First-principles data

Ga(OH)₄⁻ (aq), singlet, tetrahedral structure / B3LYP-D4/C-PCM with 12 explicit outer waters / mean Ga–OH bond distance 1.866 Å / mean number of H-bonds donated by the solute to the outer waters 4 / mean number of HOH···solute hydrogen bonds from the outer waters 7
aqueous [Ga(OH)3(H2O)2], trigonal bipyramidal, singlet / B3LYP-D4/C-PCM with 12 explicit outer waters / mean Ga–OH bond distance 1.875 Å / Ga–water bond distance (avg.) 2.085 Å / mean number of H-bonds donated by the solute to the outer waters 5.5 / mean number of HOH···solute hydrogen bonds from the outer waters 6